Calculated properties

crystal, symmetry, case, method, result
Ni2CoSi6, I4/mmm, -, PBE, average DOS within approximately ±0.2 eV of the Fermi level 0.172 states/eV per atom
ordered Hf0.5Zr0.5O2, P-4m2, +3% (100) biaxial strain, WC, elastic strain energy 16.97 meV per atom; mean in-plane stress σ_∥ (positive = tensile) 7.459 GPa
CuZn4O5, I-4m2, -, AM05, average DOS within approximately ±0.2 eV of the Fermi level 0.466 states/eV per atom; largest on-site spin moment 0.000 μ_B
Cr4CaBaO8, Cmc21, -, PBE+U, volume per atom 13.7 Å³ per atom